Simulation summary

Task: estimate the VASP (PBE) result for TiC on 2.5 nm HfO2 and 0.7 nm SiO2, oxygen plane with 3 N, contact plane with 4 Ga.
Answer: gate-source threshold voltage 0.650 V, log₁₀ J_g -9.46 A/cm² and effective work function 4.86 eV

Q: What does our DFT code (PBE) give for the TiN gate on 2.4-nm-thick HfO2 and 0.7-nm-thick SiO2 with 3 oxygen-plane and 4 contact-plane vacancies, a capping plane containing 1 Al and 2 Zr, and a second plane containing 3 O?
A: The gate-source threshold voltage is -0.327 V, the log₁₀ J_g is -3.52 A/cm², the channel carrier density n_s is 15.2 10¹²/cm², the effective work function is 3.89 eV and the work per unit area to separate the interface into two free surfaces is 6.47 J m-2.